First-principles data

* ZnGa₂Te₄ (space group P-42m): r2SCAN+rVV10 shifted to the HSE06 gap calculated offset of the absorption onset above the band gap 0.18 eV, direct-transition absorption onset at α = 10 × 10⁴ cm⁻¹ 2.46 eV, direct contribution to the absorption coefficient at 589 nm 5.0 per μm, photovoltaic efficiency limit of a 0.5 μm film from direct optical transitions 26.7 %
* Rb₂PuO₄ (space group I4/mmm): r2SCAN first-neighbor distance r(Pu–O) 1.88 Å, first-neighbor distance r(Rb–O) 2.93 Å
* Ti₁₀PtSb₅ (space group I422): r2SCAN (remark: metallic, and in good metals electrons carry most of the heat) ratio of bulk modulus to shear modulus 1.98, longitudinal sound velocity v_L 5.53 km s⁻¹, transverse elastic wave velocity v_t 3.04 km s⁻¹, mean sound velocity v_m 3.39 km s⁻¹, Debye temperature θ_D 384 K, κ_min 0.94 W/m·K
* Mo₄Al (space group I4/m): r2SCAN reflectance at 450 nm 57 %, reflectance at 550 nm 62 %, reflectance at 633 nm 61 %, reflectance at 650 nm 60 %